Calculations on ZnCdAs4 (space group F222) with HSE yield a calculated E_gap of 1.1 eV. Calculations on the YTlSSe (11-20) surface (space group #186) (film thickness 8.0 Å) with TM (remark: doubtful: it includes the strain energy of another functional's geometry) yield a surface energy σ of 0.7 J m-2. Calculations on Pb substituting for Na (site 1 of 2) in Na2LiTlCl6 (space group R3) (1 in 6) with HSE yield an energy of substitution of 1.6 eV. With r²SCAN, we obtain for substitutional Hg on the Al site in SrTiPt2Al (space group #119) (substitution level 1/5) an energy of substitution of 1.3 eV. Calculations on the W4Ni3 (010) surface (space group #8) (film thickness 4.0 Å) with HSE yield a calculated E_gap of 0.0 eV. With TPSSh, we obtain for KNaCdPbS4 (space group #5) a threshold energy for strong absorption (10 per micrometer) of 2.624 eV, a reflectivity at 589 nm of 19.92 %, a n(589 nm) of 2.612, a k at 589 nm of 0.003, a n(193 nm) of 2.055 and a k at 193 nm of 1.253. Calculations on the Na3Sr3Sb2Bi (10-10) surface (space group #189) (film thickness 7.1 Å) with r2SCAN+D4 yield a CBM depth below vacuum of 2.5 eV. Calculations on the rutile molybdenum dioxide (110) surface (film thickness 9.8 Å) with HSE (remark: doubtful: it includes the strain energy of another functional's geometry) yield a surface energy σ of 1.3 J m-2. With BEEF-vdW, we obtain for the MnCu2Ga (110) surface (space group #225) (film thickness 4.1 Å) a magnetic moment of 1.1 Bohr magnetons per atom. Calculations on substitutional Co on the Ti site in 1T-titanium diselenide (substitution level 1/9) with SevenNet-l3i5 (machine-learned potential) (remark: doubtful: it includes the strain energy of another functional's geometry) yield an energy of substitution of 2.9 eV. Calculations on a neutral Ni vacancy (site 2 of 3) in VNi7 (space group P-6m2) (24-atom cell) with vdW-DF3-opt1 yield a density of electronic states g(E) within roughly 0.4 eV on either side of the Fermi level of 1.524 states/eV per atom. Calculations on BeCu3Se2Te2 (space group C2) with r²SCAN yield a calculated E_gap of 0.0 eV. With MS-PBEl, we obtain for WMo2VSe8 (space group #25) a density of electronic states g(E) within roughly 0.4 eV on either side of the Fermi level of 0.358 states/eV per atom. Calculations on As substituting for S (4-fold site) in BaCo2S3 (space group Cmcm) (1 in 12) with PBEsol+DMFT (remark: doubtful: the result may owe much to the strain of another method's geometry) yield a largest long-lived d-shell local moment in the paramagnetic state of 0.680 μ_B and a largest instantaneous d-electron local moment of 1.596 μ_B. Calculations on Se substituting for S in a sheet of ZrS2 (5.56% Se) with HSE yield a calculated largest energy gap near the Fermi level of 1.992 eV and a calculated energy gap between occupied and unoccupied states of 1.992 eV. Calculations on Ag substituting for Zn (5-fold site) in BaPtZn3 (space group I4mm) (1 in 15) with GGA-PBEsol yield a density of electronic states g(E) within roughly 0.4 eV on either side of the Fermi level of 0.472 states/eV per atom. In experiments on bulk Ga0.5In0.5Sb (alloy, F-43m), the band gap is 0.43 eV. Calculations on the (110) surface of InGaSb2 (space group Pmc21) (7.7 Å film) with SCAN+rVV10 yield a calculated direct gap E_g,dir of 0.796 eV. With PET-OMat-S (machine-learned potential), we obtain for a sheet of Hf2TiSe6 (space group P-31m) (1 layer) (remark: doubtful: it includes the strain energy of another functional's geometry) an E_f of -1.3 eV atom⁻¹. Calculations on HfTi2Al4 (space group #139) with HISS+SOC yield a density of electronic states g(E) within roughly 0.4 eV on either side of the Fermi level of 0.448 states/eV per atom. Calculations on neutral antisite S on the Se sublattice (site 2 of 2) in ordered HgS0.75Se0.25 (space group #156) (48-atom cell, chemical potentials of the pure elements) with DFT-LDA (remark: doubtful: it includes the strain energy of another functional's geometry) yield a formation energy of -0.1 eV. With SOGGA11, we obtain for substitutional Sr on the Ba site in BaCaZnSe3 (space group #63) (substitution level 1/6) (remark: doubtful: it includes the strain energy of another functional's geometry) an energy of substitution of 0.3 eV. Calculations on the neutral Se vacancy (site 1 of 3) in ordered HfSnS2.5Se1.5 (space group #6) (24-atom cell, chemical potentials of the pure elements) with rVV10 yield a formation energy of 1.1 eV. Calculations on the D0a NbNi3 (001) surface (film thickness 9.0 Å) with r²SCAN yield a density of electronic states g(E) within roughly 0.2 eV on either side of the Fermi level of 0.652 states/eV per atom. With r²SCAN, we obtain for Mg2LaZn3 (space group #191) an a-axis length of 5.626 angstrom and a lattice parameter c of 4.450 angstrom. With r²SCAN, we obtain for Cs2KMoBr3Cl3 (space group #42) (remark: doubtful: the cell and its end members may not have kept one structure) an excess enthalpy over a mechanical mixture of Fm-3m Cs2KMoBr6 and Fm-3m Cs2KMoCl6 of 3.125 meV atom⁻¹. Calculations on the Sc2Fe3Al (10-10) surface (space group #194) (film thickness 4.3 Å) with GGA-PBEsol yield a magnetic moment of 0.9 Bohr magnetons per atom. With r²SCAN, we obtain for the neutral Mg vacancy in RbMg4P2As (space group #123) (supercell of 32 atoms) a total magnetization of the cell of 1.99 μ_B and a largest local magnetic moment (spin contribution) of 0.406 μ_B. With GGA-PBEsol, we obtain for the (101) surface of TiAu2 (space group I4/mmm) (9.5 Å film) a surface energy σ of 2.1 J m-2. Calculations on neutral antisite Ca on the Sn sublattice (5-fold site) in Ca2Pt4AuSn3 (space group #115) (supercell of 30 atoms) with HSE yield a density of electronic states g(E) within roughly 0.4 eV on either side of the Fermi level of 0.333 states/eV per atom. Calculations on Be substituting for Ge (10-fold site) in Nb5Ge3 (space group Fmmm) (1 in 12) with r2SCAN+SOC yield a density of electronic states g(E) within roughly 0.4 eV on either side of the Fermi level of 0.354 states/eV per atom. Calculations on the neutral Zn vacancy in AgCu3Zn4 (space group #123) (supercell of 32 atoms) with r²SCAN yield a density of electronic states g(E) within roughly 0.4 eV on either side of the Fermi level of 0.255 states/eV per atom. Calculations on substitutional Cr on the Mo site in gamma-sodium molybdate (substitution level 1/4) with r2SCAN+rVV10 yield an energy of substitution of 0.9 eV.